We ran DFT (r2SCAN) on La₃TiP₅ [P6₃/mcm, no. 193] and found that its ρλ along the worst axis is 64.1 ×10⁻¹⁶ Ω m². When LaPtCuIn₂ [P4/nmm, no. 129] is calculated with DFT (r2SCAN), the ρλ along the worst axis is 23.4 ×10⁻¹⁶ Ω m². We ran DFT (r2SCAN) on Ca₂Rh₃Sb [R3̄m, no. 166] and found that its ρλ along the worst axis is 19.6 ×10⁻¹⁶ Ω m². We ran DFT (r2SCAN) on SrSc₂Ni₃ [P4/mmm, no. 123] and found that its ρλ along the worst axis is 13.7 ×10⁻¹⁶ Ω m². We ran DFT (r2SCAN) on Rh₂Zn₃Sn₂ [P6₃/mmc, no. 194] and found that its ρλ along the worst axis is 19.2 ×10⁻¹⁶ Ω m². We ran DFT (r2SCAN) on Ni₇ZnAs₂ [I4/mmm, no. 139] and found that its ρλ along the worst axis is 15.2 ×10⁻¹⁶ Ω m². When CaRh₄B [P6/mmm, no. 191] is calculated with DFT (r2SCAN), the ρλ along the worst axis is 12.2 ×10⁻¹⁶ Ω m². We ran r2SCAN+rVV10 on Ba₈IrPt₃ [R3̄m, no. 166] and found that its ρλ along the worst axis is 41.4 ×10⁻¹⁶ Ω m². We ran DFT (r2SCAN) on V₂Ni₉Al [P4/mmm, no. 123] and found that its ρλ along the worst axis is 46.2 ×10⁻¹⁶ Ω m². We ran DFT (r2SCAN) on Ba2Pt2In3 [C2/m] and found that its ρλ along the worst axis is 34.0 ×10⁻¹⁶ Ω m². We ran DFT (r2SCAN) on Y₆RuIr₅ [Immm, no. 71] and found that its ρλ along the worst axis is 19.7 ×10⁻¹⁶ Ω m². We ran DFT (r2SCAN) on Ba2Ir2Sn2N [C2/m] and found that its ρλ along the worst axis is 42.9 ×10⁻¹⁶ Ω m².